The (110) face of N2 Sc1 Y1 (P4/mmm, #123) (21.3 Å film) was studied in DFT-PBE, where its surface energy per unit area equals 0.89 J m-2.
Within MACE-MPA-0 (machine-learned potential), the (110) face of Al2 Ni1 Rh1 (P4/mmm, #123) (6.2 Å film) is found to have a surface energy per unit area of 1.63 J m-2.
The (110) face of Hf1 N3 Zr2 (I4/mmm, #139) (9.1 Å film) was studied in DFT-PBEsol, where its surface energy per unit area equals 1.68 J m-2.
Within RPBE, the (100) face of Co1 Hf1 Ni1 Si2 (I-4m2, #119) (7.5 Å film) (remark: doubtful: it includes the strain energy of another functional's geometry) is found to have a surface energy per unit area of 2.14 J m-2.
The (010) face of ordered Sb2S1.5Te1.5 (Cm, #8) (8.2 Å film) was studied in DFT-PBEsol, where its surface energy per unit area equals 0.26 J m-2.
The (001) face of rock-salt InP (Fm-3m, #225) (8.2 Å film) was studied in DFT-PBEsol, where its surface energy per unit area equals 0.54 J m-2. In experiments on InP (F-43m), the surface energy is 0.86 J/m² (single crystal, (110) face, indentation bend fracture).
Within PBE+D3(BJ), the (001) face of K1 S2 Sb1 (C2/c, #15) (11.9 Å film) (remark: doubtful: it includes the strain energy of another functional's geometry) is found to have a surface energy per unit area of 0.29 J m-2.
The (11-20) face of ordered GaAs0.5Sb0.5 (R3m, #160) (8.3 Å film) was studied in DFT-PBEsol, where its surface energy per unit area equals 0.55 J m-2.
Within DFT-PBEsol, the (010) face of C1 N2 Ta3 (Amm2, #38) (4.5 Å film) is found to have a surface energy per unit area of 3.87 J m-2.
The (11-20) face of Hf1 N4 Nb2 Ta1 (P3m1, #156) (6.0 Å film) was studied in PET-MAD-S 1.6 (machine-learned potential), where its surface energy per unit area equals 2.69 J m-2.
Within DFT-PBE, the (100) face of Se1 Ta2 (P4/nmm, #129) (5.0 Å film) is found to have a surface energy per unit area of 1.69 J m-2.
The (100) face of Pb4 S4 Se1 Sn1 (I4mm, #107) (6.4 Å film) was studied in DFT-PBE, where its surface energy per unit area equals 0.40 J m-2.
The (001) surface of scheelite-type SrMoO4 (I41/a) (12.2 Å film) was studied in DFT-PBE, where its surface energy per unit area equals 0.38 J m-2.
Within DFT-PBEsol, the (11-20) face of C2 Si1 Ti1 (P3m1, #156) (8.1 Å film) is found to have a surface energy per unit area of 2.08 J m-2.
The (11-20) face of ordered Mg0.5Zn0.5O (P-6m2, #187) (3.5 Å film) was studied in MACE-MPA-0 (machine-learned potential), where its surface energy per unit area equals 0.98 J m-2.
Within PET-OMat-S (machine-learned potential), the (100) face of ordered In0.4Ga0.6As (C2, #5) (4.6 Å film) is found to have a surface energy per unit area of 0.75 J m-2.
Within rVV10, the (11-20) surface of PbSnSSe (R3m) (10.5 Å film) (remark: doubtful: it includes the strain energy of another functional's geometry) is found to have a surface energy per unit area of 0.54 J m-2.
Within DFT-PBEsol, the (10-10) face of Cu1 Sc1 Si1 (P-62m, #189) (11.0 Å film) is found to have a surface energy per unit area of 2.03 J m-2.
The (100) surface of MgCdZnO3 (P21/m) (16.4 Å film) was studied in DFT-r2SCAN, where its surface energy per unit area equals 2.02 J m-2.
Within DFT-r2SCAN, the (010) face of Si4 Ta1 W1 (Cmmm, #65) (4.0 Å film) is found to have a surface energy per unit area of 2.37 J m-2.
Within DFT-PBE, the (110) surface of VTaC2 (P4/mmm) (10.8 Å film) is found to have a surface energy per unit area of 1.42 J m-2.
The (010) face of In1 Sb1 (Pmmn, #59) (6.1 Å film) was studied in PET-MAD-S 1.6 (machine-learned potential) (remark: doubtful), where its surface energy per unit area equals 0.27 J m-2.
Within MACE-MPA-0 (machine-learned potential), the (001) surface of FeB (Pnma) (9.9 Å film) is found to have a surface energy per unit area of 2.82 J m-2.
The (110) face of cubic TaC (11.0 Å film) was studied in RPBE (remark: doubtful: it includes the strain energy of another functional's geometry), where its surface energy per unit area equals 2.97 J m-2. Experimentally, TaC (phase not stated) has a mean surface energy of 1.29 J/m² (1373 K).
The (111) face of purple plague (Al2Au) (Fm-3m, #225) (13.9 Å film) was studied in MACE-MPA-0 (machine-learned potential), where its surface energy per unit area equals 0.90 J m-2.
Within PET-OMat-S (machine-learned potential), the (110) face of Si4 Ta1 Ti1 (F222, #22) (6.3 Å film) is found to have a surface energy per unit area of 2.32 J m-2.
Within PET-OMat-S (machine-learned potential), the (11-20) face of ordered Sc0.5Ga0.5N (P3m1, #156) (10.1 Å film) is found to have a surface energy per unit area of 1.27 J m-2.
The (010) face of Bi1 S1 Sb1 Te2 (Cm, #8) (4.2 Å film) was studied in PET-OMAD-S (machine-learned potential), where its surface energy per unit area equals 0.24 J m-2.
The (100) face of ordered Cd0.5Hg0.5S (Pmn2_1, #31) (8.5 Å film) was studied in Stillinger-Weber (force field), where its surface energy per unit area equals 0.79 J m-2.
Within DFT-PBE, the (100) face of ordered Sn0.5Si0.5O2 (Pmn2_1, #31) (4.4 Å film) (remark: doubtful: it includes the strain energy of another functional's geometry) is found to have a surface energy per unit area of 1.59 J m-2.
The (110) face of B4 Mo1 (Immm, #71) (15.2 Å film) was studied in revPBE (remark: doubtful: it includes the strain energy of another functional's geometry), where its surface energy per unit area equals 1.82 J m-2.
The (11-20) face of ordered Cd0.5Zn0.5S0.5Se0.5 (P3m1, #156) (8.1 Å film) was studied in DFT-PBEsol, where its surface energy per unit area equals 0.37 J m-2.